DFT results

carbon-bridged OSG (SiCOH) with bridging CH2:O = 1:3 (model Si32C16O48H32), reaction Si-O + HCl → Si-Cl + H-O of one molecule with one Si-O bond, at one 1.63 Å bond picked for a low transition state, with the attacked Si bonded to 3 O and 1 C, and the leaving O to 2 Si at an angle of 130° to the bond, with the molecule beside it, before it reacts by r2SCAN+rVV10 (remark: the glass is a bond-switching model) -> q_Bader(attacked Si) 3.15 e, Bader charge on the leaving O atom -1.63 e, AIM charge on the chlorine atom from the reactant molecule -0.40 e, AIM charge on the hydrogen atom being transferred 0.38 e
oxidative addition reaction Ni(PF3)3 + H2O → NiH(OH)(PF3)3 in the gas phase by ωB97X-D3(BJ) (remark: a species has a lower, rearranged form) -> ΔS_rxn at 298 K and 1 bar -141.0 J/(mol K), ΔZPE_rxn 1.4 kJ/mol
freestanding (100)-oriented cubic Fm-3m HfO2 thin film with a thickness of 8 cation layers, bare, held to its symmetry by one-shot HSE06 on r2SCAN+rVV10 orbitals and geometries (remark: not checked against measurements) -> E(parent bulk) − E(monoclinic P21/c bulk) 238.1 meV per cation
amorphous In-Ga oxide (In:Ga = 1:1), In atom (bonded to 6 O at 2.10 to 2.32 Å), defect-free, quenched sample 1 by HSE06 on r2SCAN geometries (remark: such values missed their lab check, which had only other elements; a learned potential made the glass) -> C_Q (e²qQ/h) of ¹¹⁵In 261 MHz
amorphous In-Ga-Zn-O (In:Ga:Zn = 2:1:2), O atom (bonded to 3 In; 2.72 Å from the defect) at an O vacancy (charge +2; the missing O was bonded to 2 In and 1 Zn; nearest metals In at 2.3 Å, In at 2.4 Å, Zn at 2.8 Å, In at 2.8 Å and In at 3.1 Å) by HSE06 on r2SCAN geometries (remark: such values missed their lab check; a learned potential made the glass) -> ¹⁷O QCC (C_Q) 6.19 MHz
cubic copper (Cu) in Fm-3m, free-standing (111) nanofilm (thickness 3.1 nm), 15 atomic layers, with 9 N atoms/nm² adsorbed in an ordered layer on the top face by PBEsol on rescaled r2SCAN geometries -> Fermi-level DOS normalized per conductor atom 0.320 states/(eV atom)
the aqueous cleavage of the Si-Si bond of SiH3-SiH3 (a cluster model of silicon) by F⁻, 3 further explicit waters, etchant at 1 mol/L, associative path by LC-ωPBE-D3(BJ)/SMD//B3LYP-D4 (remark: this method missed its lab check; the change with temperature is unreliable) -> log10(k_Eyring/s⁻¹) per bond at 80 °C with 1 mol/L etchant -4.8
zinc blende gallium arsenide in F-43m, interstitial silicon by r2SCAN with HSE06 band edges (remark: a lower state may be missing) -> most positive stable charge 2 e